Calculated properties

Compound & Space group & Case & Functional & Surface energy [J/m²] \\
\hline
ruthenium oxide RuO$_{2}$ & P4$_{2}$/mnm & (100) face, 6.7 Å slab & SevenNet-0 (machine-learned potential) & 1.43 \\
LiSbSe$_{2}$(010) & Cm & 8.4 Å slab & LDA & 0.33 \\